Calculated properties

Ga2MgNi(112) (Cmcm, no. 63), no spin
functional: r2SCAN+rVV10
WF: 4.29 eV